Calculated properties

compound	symmetry	system	method	remark	result
protonolysis reaction SiH(CH₃)₃(g) + PH₃(g) → CH₃SiH(CH₃)PH₂(g) + CH₄(g)	-	-	ωB97M-V//ωB97X-D3(BJ)	this method missed its lab check on activation energies	activation enthalpy at 298 K (from separated reactants, singlet path) 279.9 kJ/mol
W	Im-3m	Al-O pair (Al on W's site and interstitial O), 108-site supercell, 1.76 Å apart, sharing no host neighbours, O beside 5 W	RPBE on rescaled r2SCAN geometries	not checked against measurements; the interaction reaches far, so further shells and periodic images may matter	binding energy (positive if they attract) 1.282 eV
clean Si(111)-(2×2) adatom reconstruction	-	reaction Si3H8(g) → Si2H5* + SiH3* (dissociative adsorption; Si2H5 goes to the Si adatom and SiH3 to the Si rest atom) at an adatom and the nearest rest atom (bare Si and bare Si), A_cell = 1.54 nm²	transition-state theory on HSE06-D3(BJ)//r2SCAN+rVV10	r2SCAN+rVV10 missed its lab check on barriers	log10 of the rate constant of crossing the barrier in s⁻¹ (from the adsorbed state, 800 °C) 9.6; log10 of the rate constant of crossing the barrier in s⁻¹ (from the adsorbed state, 1000 °C) 9.9
monoclinic HfO2	P21/c	F on O's site next to La on Hf's site, in its lowest form at each charge	DFT (r2SCAN)	not checked against measurements	relaxation volume (charge +1, Fermi level at the valence band top) 12.9 Å³; relaxation volume (charge +1, Fermi level at the conduction band bottom) 13.8 Å³
amorphous In-Ga mixed oxide with a molar In-to-Ga ratio of 1:2	-	O atom (bonded to 3 Ga; 3.76 Å from the defect) at interstitial H (charge -1; as a hydroxyl; nearest metals In at 2.5 Å, In at 2.5 Å, Ga at 2.5 Å, Ga at 2.6 Å and In at 2.6 Å)	LAK on r2SCAN geometries	such values missed their lab check; a learned potential made the glass; metals trap two of the electrons, and in HSE06 such forms are almost never as stable as charge +1	quadrupole coupling C_Q of ¹⁷O 3.95 MHz
gaseous PtHMe3	-	name: hydridotrimethylplatinum	binary-encounter-Bethe (BEB) theory on G0W0 levels//ωB97X-D3(BJ)	not checked against measurements	total electron-impact ionization cross section at 10 eV 0.363 Å²; total electron-impact ionization cross section at 12 eV 1.30 Å²; total electron-impact ionization cross section at 15 eV 3.43 Å²; total electron-impact ionization cross section at 20 eV 7.66 Å²; total electron-impact ionization cross section at 30 eV 13.2 Å²; total electron-impact ionization cross section at 50 eV 17.3 Å²
H-saturated 4H-SiC(000-1) (one H on each topmost C) after 1.0 O/nm² of adsorption	-	reaction H2O(g) → O(surface) + H2(g), 0.98 nm² slab cell	r2SCAN+rVV10	this method missed its lab check on metals; a rebuilt layer, which a real surface needn't reach; on the hexagonally stacked one of this polytype's two terraces	mean reaction energy (from zero up to this coverage) 0.68 eV
reaction SiI₂N(CH₃)₂* → SiIN(CH₃)₂* + I* on Si-terminated ZrSi₂(021) (axes c < a < b)	-	-	RPBE//rev-vdW-DF2	no saddle was found on the path; the top lies below the separated reactants or products	energy of the proposed path's top above the adsorbed reactant -0.26 eV
monoclinic As2Se3	P21/c	Ga on As's site, on the 4e site with 3 Se neighbours at a mean 2.42 Å	DD-RSH-CAM	a charge may not be stable; a lower state may be missing	transition level below conduction band (0/-2) 0.01 eV
a-InGaZnO (In:Ga:Zn = 1:4:1)	-	Zn atom (bonded to 5 O; to 4 O without the defect; 2.61 Å from the defect) at an O vacancy (charge +2; the missing O was bonded to 1 Ga and 2 Zn; nearest metals Ga at 2.2 Å, Zn at 2.4 Å, Zn at 2.6 Å, Ga at 3.2 Å and Ga at 3.5 Å)	LAK on r2SCAN geometries	such values missed their lab check; a learned potential made the glass; includes a lasting rearrangement of the glass	quadrupole coupling C_Q of ⁶⁷Zn -33.3 MHz
zinc-blende CdTe	F-43m	vacancy of Te next to interstitial H, in its lowest form at each charge	hybrid DFT (HSE06)	not checked against measurements	lowest principal value of the elastic dipole (positive if it expands the crystal) (charge +1, Fermi level at the valence band top) -4.2 eV; middle principal value of the elastic dipole (positive if it expands the crystal) (charge +1, Fermi level at the valence band top) 1.9 eV; highest principal value of the elastic dipole (positive if it expands the crystal) (charge +1, Fermi level at the valence band top) 2.6 eV
greenockite (cadmium sulphide)	-	Br_S defect, chemical potentials referenced to the elemental phases	rev-vdW-DF2 with HSE06 band edges	not checked against measurements	formation energy with Fermi level in mid gap -0.20 eV; most stable charge with Fermi level in mid gap 1 e
the reaction Ru(CH3CH(CH2)CH3)Cl(CO)3* + H* → RuCl(CO)3* + CH3CH(CH3)CH3* on Al/Ru-terminated RuAl(110)	-	-	optB88-vdW//rev-vdW-DF2	the same calculation in rev-vdW-DF2 missed its lab check; a ligand is bound by another atom than usual; a much lower path may exist	activation barrier from the separately adsorbed reactants 1.57 eV
c-boron nitride	-	C_N-C_B pair, charge +1, spin 1/2, about Cs symmetry, nucleus: N with 4 B at 1.53 to 1.58 Å, 2.65 Å from the atom with the most spin	hybrid DFT (HSE06)	-	net p spin on the atom (in its PAW sphere) 0.026 electrons
HfI4 adsorbed on bare cubic TaN(100), distorted	-	coverage 0.65 per nm², intact	rev-vdW-DF2	the same calculation in r2SCAN+rVV10 missed its lab check; distant slab atoms move, so it may depend on the cell's size; the thin slab distorts; the surface is metastable, as it has a lower form	adsorption energy (negative if bound) -4.09 eV
aluminum nitride	-	Zr_Al-Zr_Al pair, charge +1, spin 1/2, about Cs symmetry, nucleus: Al with 4 N at 1.86 to 1.90 Å, 3.15 Å from the atom with the most spin, mean of 2 alike	hybrid DFT (HSE06)	-	quadrupole coupling eQVzz/h of ²⁷Al -3.88 MHz; field-gradient asymmetry η 0.19; net spin on the atom (in its Voronoi cell) 0.004 electrons; net s spin on the atom (in its PAW sphere) 0.002 electrons; net p spin on the atom (in its PAW sphere) 0.001 electrons; net d spin on the atom (in its PAW sphere) 0.001 electrons
reaction IrCp(CO)* → Ir(CO)* + (Cp)* on Ir(100)	-	-	harmonic transition-state theory on r2SCAN+rVV10//rev-vdW-DF2	the same calculation in rev-vdW-DF2 missed its lab check on barriers	log10 of the backward rate constant in s⁻¹ (300 °C, per site at unit coverages) 0.5
BP (F-43m) with Se on 3.12% of the P sites (1.3×10²¹ cm⁻³)	-	periodic array of neutral dopants, at the undoped r2SCAN lattice, no spin-orbit coupling	LAK on r2SCAN geometries	the same calculation in HSE06 missed its lab check	theoretical change in the band gap on doping (between the host-like band edges) -0.021 eV
amorphous SiO₂ with 1.4 free OH per nm²	-	reaction Si(SCH3)3* + CH3SH(g) → Si(SCH3)4* + H* (on O) at a top Si atom (originally bonded to 4 O), 1.45 nm² slab cell	rev-vdW-DF2//r2SCAN+rVV10	not checked against measurements; a state is an ion pair, not a neutral adsorbed molecule; a state may be metastable; one patch of a glass that a learned potential made; the site is in a strained three-membered ring; the surface is metastable, as it has a lower form	reaction energy of the ligand's uptake 0.00 eV
Al(CH₃)₂ on iodine-covered, Al-terminated θ-CuAl₂(001) (I coverage 6.8 nm⁻²)	-	slab cell with a surface area of 1.46 nm²	rev-vdW-DF2	this method missed its lab check on clean surfaces	formation energy (against Al(s), CH4(g) and H2(g)) 0.45 eV
dissociation of TaFCl₄ into TaCl₄ and F in the gas phase	-	-	CCSD(T)//ωB97X-D3(BJ)	not checked against measurements	bond dissociation energy at 0 K 5.36 eV
reaction SiH3N(CH3)2* → N(CH3)2* + SiH3* on Si-terminated PtSi(011) (axes b < a < c) precovered with 5.1 F per nm²	-	slab cell with a surface area of 1.58 nm²	optB88-vdW//rev-vdW-DF2	the same calculation in rev-vdW-DF2 missed its lab check on clean surfaces' barriers; the surface itself rearranges; the layer rearranges into a higher form than its reference, and a lower one may exist; it binds differently on the clean surface	energy of the transition state less that on the clean surface, both relative to the gas 0.97 eV
(Ba, Nb)-codoped t-Hf₀.₅Zr₀.₅O₂ (P42/nmc) with dopants on 6.25% and 12.5% of cation sites, respectively	-	cell and ions relaxed to zero stress, single Hf₁₃Zr₁₃Nb₄Ba₂O₆₄ SQS cell	r2SCAN+rVV10	the tetragonal cell is distorted, and is tetragonal only on average; the cell is held, and may deform if free	effective polar phonon frequency 224 cm-1
amorphous In-Ga oxide (In:Ga = 2:1)	-	Ga atom (bonded to 4 O; 3.69 Å from the defect) at interstitial H (charge -1; as H on metal; nearest metals In at 1.9 Å, In at 2.0 Å, In at 2.3 Å, Ga at 3.2 Å and In at 3.3 Å)	DFT (r2SCAN)	such values missed their lab check; a learned potential made the glass; usually not the lowest form at this charge; the sign means little, as η is near 1	quadrupole coupling C_Q of ⁷¹Ga -15.5 MHz; field-gradient asymmetry η 0.95
amorphous In-Ga oxide (In:Ga = 3:1)	-	In atom (bonded to 6 O; to 5 O without the defect; 3.69 Å from the defect) at an O vacancy holding one H (charge +1; as H on metal; the missing O was bonded to 4 In; nearest metals In at 2.2 Å, In at 2.3 Å, In at 2.3 Å, In at 2.4 Å and In at 3.6 Å)	LAK on r2SCAN geometries	such values missed their lab check, which had only other elements; a learned potential made the glass; the sign means little, as η is near 1	quadrupole coupling C_Q of ¹¹⁵In 174 MHz
gallium(III) nitride	P6₃mc	ordered alloy formed by replacing 1 out of every 8 Ga atoms with Al, wurtzite phase, neutral Ga₇AlN₈ cell with P3m1 symmetry	DFT (r2SCAN)	good to about 1 Å³	volume change per Al atom (from the pure host) -2.1 Å³
nickel monoaluminide	Pm-3m	Pt randomly substituted for Ni, 25.0 defects per 100 lattice sites, i.e. 50% of the Ni sublattice	r2SCAN on PBEsol geometries	-	density of states at the Fermi level 0.34 states/(eV atom)
C-type yttria	-	Hf_Y-Hf_Y pair, charge -1, spin 1/2, on the Y site with 6 O at a mean 2.28 Å and the Y site with 6 O at a mean 2.28 Å, about C1 symmetry, nucleus: O with 4 Y at 2.23 to 2.27 Å, 4.42 Å from the atom with the most spin	DD-PBE0 on HSE06 geometries	-	isotropic ¹⁷O hyperfine coupling a -14.0 MHz; axial ¹⁷O hyperfine coupling b (A∥ = a + 2b) -3.32 MHz; quadrupole coupling eQVzz/h of ¹⁷O -0.92 MHz; net spin on the atom (in its Voronoi cell) 0.063 electrons
reaction Mo(CH2CHCH2)Cp(CO)2* + O* → Mo(cyclo[CCHCHCHCH])(CH2CHCH2)(CO)2* + OH* on Mo(321) precovered with 10.8 O per nm²	-	slab cell with a surface area of 1.67 nm²	rev-vdW-DF2	this method missed its lab check on clean surfaces' barriers; an adsorbed state may be short-lived; it may split as it lands	activation barrier from the separately adsorbed reactants 1.88 eV
amorphous In-Zn mixed oxide with a molar In-to-Zn ratio of 1:2	-	O atom (bonded to 1 In and 3 Zn at 1.90 to 2.11 Å), no defects, quench #3	LAK on r2SCAN geometries	such values missed their lab check; a learned potential made the glass; the sign means little, as η is near 1	quadrupole coupling C_Q of ¹⁷O -2.45 MHz
out-diffusion of nitrogen at the (10-11) face of ruthenium	-	weakest-bound of 7 N adatoms per supercell (10.6 atoms/nm²), from its preferred site 2.15 to 4.3 Å below the surface to its preferred subsurface site in the top 2.15 Å, others still adsorbed	r2SCAN+rVV10 + harmonic transition-state theory on rescaled rev-vdW-DF2 geometries and vibrations	not checked against measurements	log10 of the rate constant in s⁻¹ (200 °C) 4.7; log10 of the rate constant in s⁻¹ (300 °C) 6.2; log10 of the rate constant in s⁻¹ (400 °C) 7.1
a-InGaZnO (In:Ga:Zn = 4:2:3)	-	Ga atom (bonded to 4 O; 3.40 Å from the defect) at an O vacancy (charge 0; the missing O was bonded to 2 In and 2 Zn; nearest metals Zn at 1.8 Å, In at 1.9 Å, Zn at 2.1 Å, In at 2.4 Å and Ga at 3.4 Å)	LAK on r2SCAN geometries	such values missed their lab check; a learned potential made the glass	quadrupole coupling C_Q of ⁷¹Ga 15.3 MHz